First-principles data

DFT-r2SCAN run on amorphous In-Ga-Zn-O (In:Ga:Zn = 1:1:2), In atom (neighbours O at 2.13, 2.17, 2.17, 2.18, 2.21 and 2.31 Å; nearest metal Zn at 3.01 Å; 3.83 Å from the defect) at interstitial H (charge 0; as H on metal; nearest metals Zn at 1.7 Å, Zn at 2.0 Å, Ga at 2.6 Å, Ga at 3.3 Å and In at 3.3 Å) (remark: a learned potential made the glass; the structure isn't a minimum in HSE06; this method's Ga and In couplings were 30 to 70% too small in two measured radicals; the isotropic part lacks core polarization; this form is never the stable one in HSE06) finished: isotropic hyperfine constant A_iso of ¹¹⁵In = -86.4 MHz, smallest-magnitude principal value of the ¹¹⁵In hyperfine tensor = -85.1 MHz, middle eigenvalue of the In-115 hyperfine matrix (ordered by magnitude) = -86.2 MHz, principal ¹¹⁵In hyperfine coupling constant of greatest magnitude = -87.7 MHz